Crystal & Space group & System & Method & Result \\
\hline
AsGaOSi & P4/nmm & lattice fixed to that of CrAsSiO & PBEsol & calculated VBM–CBM gap 0.00 eV \\
As$_{2}$B$_{3}$Sb & Imm2 & +1.5% axial strain in the [010] direction & PBEsol & strain energy 2.711 meV atom⁻¹; σ (uniaxial, tension positive) 3.874 GPa \\